{"formula": "V31O49 (vanadium oxide)", "sg": "#1", "xc": "r²SCAN", "net moment [μB/atom]": 0.00}
{"formula": "Li10Sr5Ge4SiO20", "sg": "#5", "xc": "r²SCAN", "net moment [μB/atom]": 0.00}
{"formula": "Mn3H13P7O17", "sg": "#1", "xc": "r2SCAN+U+rVV10", "remark": "the magnetic order is undecided", "net moment [μB/atom]": 0.00}
{"formula": "SnGe5As2", "sg": "R3m", "xc": "r2SCAN+rVV10", "net moment [μB/atom]": 0.00}
{"formula": "Co3Si (cobalt silicide)", "sg": "#63", "xc": "r²SCAN", "net moment [μB/atom]": 0.85}
{"formula": "Cd4SeS3", "sg": "#139", "xc": "r²SCAN", "net moment [μB/atom]": 0.00}
{"formula": "CaAlSnN3 (calcium aluminum tin nitride)", "sg": "#26", "xc": "HSE06", "net moment [μB/atom]": 0.00}
{"formula": "Nb6C3N2", "sg": "#12", "xc": "r²SCAN", "net moment [μB/atom]": 0.00}